hybrid DFT (HSE06) predicts that P replacing N (next to 3 Hf and 3 V) in trigonal Ga₂HfN₂V₃ (P3m1) (on 1 of 8 sublattice sites) has a substitution energy of 1.77 eV. r2SCAN+D3(BJ)+SOC predicts that Si replacing As in orthorhombic AsB₄PSb₂ (Pmm2) (on 1 of 8 sublattice sites) (remark: doubtful: it includes the strain energy of another functional's geometry) has a substitution energy of 0.39 eV. hybrid DFT (HSE06) predicts that Si substituting for Ge in Ba5Ge2Bi (Fmmm) (1 in 8) has a substitution energy of 0.49 eV. DFT-PBEsol predicts that Ru substituting for Bi (site 2 of 2) in BiTaO4 (P-1) (1 in 4) has a substitution energy of 3.66 eV. hybrid DFT (HSE06) gives Zr replacing Ti (6-fold site) in cubic Cu₂OTi₄ (Fd3̄m) (on 1 of 16 sublattice sites) a substitution energy of 0.41 eV. HSE06+D3(BJ) predicts that Sn replacing Bi in rhombohedral Bi₂Se₆Sr₃ (R3̄m) (on 1 of 6 sublattice sites) has a substitution energy of 0.48 eV. MACE-MPA-0 (machine-learned potential) predicts that Ni replacing Pd in tetragonal Mg₄Pd₂Sr (P4₂/mnm) (on 1 of 8 sublattice sites) has a substitution energy of 1.38 eV. OFR2 predicts that Cd replacing In in rhombohedral AgInSe₂ (R3̄m) (on 1 of 7 sublattice sites) (remark: doubtful: it includes the strain energy of another functional's geometry) has a substitution energy of 0.49 eV. DFT-PBEsol predicts that Cd replacing Li in trigonal AsCuLi₂ (P3̄m1) (on 1 of 36 sublattice sites) has a substitution energy of 1.78 eV. MACE-MPA-0 (machine-learned potential) gives La substituting for Y in MgY2Ni9 (C2/m) (1 in 6) a substitution energy of 0.37 eV. PET-MAD-S 1.6 (machine-learned potential) predicts that Zr substituting for Hf (site 3 of 4) in Hf4TaNb3N8 (Pm) (1 in 8) has a substitution energy of -0.10 eV. DFT-PBEsol gives Co replacing Cr (site 1 of 2) in orthorhombic C₂Cr₃ (Cmcm) (on 1 of 18 sublattice sites) a substitution energy of 0.71 eV.